Calculated properties

1. YGeNO₂ (space group Imma, No. 74): MACE-MPA-0 (machine-learned potential) formation energy -1.85 eV/atom
2. H2HgNCl (space group Pmma), +1% uniaxial strain along [010], other dimensions held: evGW@r2SCAN computed smallest direct gap 5.629 eV